Computed values

| formula | system | method | remark | Zr 3d chemical shift with respect to ZrF4 vapour (solid's binding energy from the Fermi level, vapour's from the vacuum level) [eV] |
|---|---|---|---|---|
| monoclinic ZrO2(010) between TiN(001) electrodes with 5.5 more O per nm² | Zr atom (bonded to 6 O at 2.04 to 2.21 Å; bonded to the added O; 3.1 Å into the monoclinic ZrO2(010) from the electrode's outer plane) at interstitial O (4.3 Å into the monoclinic ZrO2(010) from the electrode's outer plane) in a stack | PBEsol ΔSCF on r²SCAN geometries | atoms' shifts narrowly missed their lab check; one small model of the interface; includes a wider rearrangement of the stack; a final state screened by an electron from the metal, up to 1 eV under the poorly screened one; the oxide's binding energies are probably too high | -9.15 |
| orthorhombic Hf0.5Zr0.5O2 capacitor with W(001) electrodes and 6.0 excess oxygen atoms per nm² | Zr atom (bonded to 6 O at 2.07 to 2.19 Å and 1 F at 2.10 Å; bonded to the added F; 2.9 Å into the orthorhombic Hf0.5Zr0.5O2 from the electrode's outer plane that the polarization points towards) at interstitial F (2.5 Å into the orthorhombic Hf0.5Zr0.5O2 from the electrode's outer plane that the polarization points towards) in a stack | r²SCAN ΔSCF | atoms' shifts narrowly missed their lab check; one small model of the interface; the stack has a lower, rebuilt form; includes a wider rearrangement of the stack; a final state screened by an electron from the metal, up to 1 eV under the poorly screened one; the oxide's binding energies are probably too high | -9.32 |